DFT results

With ωB97M-V//ωB97X-D3(BJ), we obtain for the dipolar dissociation (DD) channel e⁻ + MoCl4(NH2) → Cl⁻ + [MoCl3(NH2)]⁺ + e⁻ (gas phase) (remark: not checked against measurements) a thermochemical threshold energy at 0 K of 6.89 eV. With HISS, we obtain for substitutional chromium on the gallium site in GaN (net magnetization 3 μB (q = 0), 4 μB (q = -1)) a mass-weighted displacement ΔQ between the charge states (0/-1) of 1.29 amu^½ Å and a largest displacement of an atom between the charge states (0/-1) of 0.16 Å. With r2SCAN+rVV10, we obtain for Cl_Te defect in a free-standing GaTe monolayer (remark: not checked against measurements) a formation energy when neutral (from Cl2 gas and solid Te) of 0.23 eV. Calculations on amorphous indium gallium zinc oxide (In:Ga:Zn = 2:1:2 in atomic ratio) with interstitial hydrogen (161-atom cell, configuration 7, Fermi energy at the conduction band edge, ½H2 reference) with HSE (remark: a learned potential made the glass; not checked against measurements; includes a lasting rearrangement of the glass) yield a formation energy at the most stable site (charge -1, as a hydroxyl beside two trapped electrons) of -0.24 eV. Calculations on the gas-phase silylation Cu(Me-amd) + SiH4 → Cu(SiH3) + HMe-amd (HMe-amd: N,N'-dimethylacetamidine, Me-amd: N,N'-dimethylacetamidinate) with PW6B95-D3(BJ)//ωB97X-D3(BJ) (remark: not checked against measurements) yield a reaction enthalpy at 298 K of -18.1 kJ/mol. With transition-state theory on r2SCAN+rVV10, we obtain for the reaction Si-N + HF → Si-F + H-N of one molecule with one Si-N bond in non-crystalline SiOCN with 11 atom % H (represented by Si40O40N18C10H14) (one site chosen for a low-lying TS, bond length 1.73 Å, attacked Si neighbors: 2 O + 1 N + 1 C, leaving N neighbors: 3 Si, angles to the bond: 107°, 135°) (remark: not checked against measurements; the glass is a bond-switching model; may be several orders of magnitude too high; the highest of 2 saddles; rough, as the saddle's unstable mode wasn't resolved; the attacked bond doesn't fully break; no tunnelling or back reaction) a log10 of the rate constant in s⁻¹ (once the molecule is beside the bond, 25 °C) of 0.1 and a log10 of the rate per bond in s⁻¹ (in equilibrium with the gas at 1 bar, 25 °C) of 0.1. Calculations on the band of the bend of NH bonded to two Si (the 3rd highest in wavenumber of 4 such; one mode per cell) at the reacting site after the step N-H* + Si(nPr)Cl3 → N-Si(nPr)Cl2* + HCl on β-phase Si3N4 (0001) surface with areal densities of 6.0 NH2/nm² and 6.0 NH/nm² (cell covering 1.5 square nanometres) with rev-vdW-DF2 (remark: not checked against measurements; the product may have lower forms) yield an infrared intensity (per cell, field normal to the surface) of 5.4 km/mol. Calculations on tetragonal (P42/nmc) Hf0.5Zr0.5O2 with La on 6.25% of the cation sites, compensating vacancies on 1.56% of the O sites and uncompensated vacancies on 3.12% of the O sites (stress-free, one quasi-random Hf15Zr15La2O61 cell) with LDA (remark: not checked against measurements; the tetragonal cell is distorted, and is tetragonal only on average) yield a shortest edge of the pseudocubic cell of 5.062 Å, a middle edge of the pseudocubic cell of 5.064 Å and a longest edge of the pseudocubic cell of 5.121 Å. With r²SCAN, we obtain for interstitial O in amorphous In-Zn oxide (In:Zn = 1:1) (at a site where it rests at charge 0 as a peroxide ion, with O bonded to Zn at 2.12 Å, In at 2.19 Å, and O bonded to In at 2.25 Å, In at 2.34 Å, In at 2.55 Å, Fermi level at the conduction band minimum, against ½O2) (remark: a learned potential made the glass; not checked against measurements, and a related check on crystals missed; a single hole may be bound too weakly; one site in one model; includes a lasting rearrangement of the glass) a formation energy (charge -1) of 0.55 eV. Calculations on the transition state of the gas-phase protolysis SiH2I2 + HCl → SiH2ClI + HI (singlet path) with ωB97X-D3(BJ) yield a Si-I distance (breaking bond) of 2.70 Å, a Si-I Mayer bond order (breaking bond) of 0.77, a H-Cl distance (breaking bond) of 1.35 Å, a H-Cl Mayer bond order (breaking bond) of 0.78, a Si-Cl distance (forming bond) of 2.36 Å and a Si-Cl Mayer bond order (forming bond) of 0.62. Calculations on a substitutional manganese dopant in Ge with DD-RSH-CAM (remark: a charge may not be stable; a further charge may be stable; this method missed its lab check) yield a lowest stable charge of -2 e. With PBEsol on rescaled r2SCAN geometries, we obtain for a suspended (100)-oriented film, 0.43 nm in thickness, of Mo2N (I4_1/amd) (2-atomic-layer-thick film) a density of states at the Fermi level of 0.957 states/(eV atom). Calculations on the metathesis reaction BCl3 + Zn(C2H5)2 → BCl2CH2CH3 + Zn(C2H5)Cl in the gas phase with r2SCAN-D4//ωB97X-D3(BJ) (remark: not checked against measurements) yield a reaction enthalpy at 298 K of -111.6 kJ/mol. Calculations on a pair of neutral Tc and Sb atoms in vacuum (lowest-energy electronic solution found, vs. two non-interacting atoms) with scalar-relativistic PBE0 (remark: not checked against measurements) yield an interaction energy (0.8 Å apart) of 612.3 eV, an interaction energy (0.9 Å apart) of 383.6 eV, an interaction energy (1 Å apart) of 249.3 eV, an interaction energy (1.1 Å apart) of 164.4 eV, an interaction energy (1.2 Å apart) of 108.8 eV and an interaction energy (1.3 Å apart) of 71.77 eV. With transition-state theory on rev-vdW-DF2//r2SCAN+rVV10, we obtain for the reaction Ru(EtCp)2 → Ru(EtCp)* + EtCp* (Ru(EtCp)2 = bis(ethylcyclopentadienyl)ruthenium) at a full inhibitor layer of butylphosphonic acid (bound by BuPO3H2 → PC4H10O3* + ½ H2; 5.4 per nm²), less one molecule per cell, on clean copper (111) surface (in-plane cell area 1.48 nm², pressure of the gas 10 Pa) (remark: not checked against measurements; a surface atom is drawn up, over an unknown barrier; from a constrained structure, not a true saddle; the inhibitors move aside, over an unknown barrier; the reference layer relaxed to a lower form; with estimated vibrations) a log10 of the rate constant of the reaction from the adsorbed state in s⁻¹ (250 °C) of -22.8. With r2SCAN on HSE06 geometries, we obtain for substitutional magnesium on the silicon site complexed with substitutional fluorine on the oxygen site in α-quartz SiO2 (q = 0, S = 1/2, approximately C1 symmetry) (remark: HSE06, which gave the structure, may spread the hole too far) a net spin on all the F atoms of 0.00 electrons, a net spin on all the Mg atoms of -0.01 electrons, a net spin on all the O atoms of 1.02 electrons and a net spin on all the Si atoms of -0.01 electrons.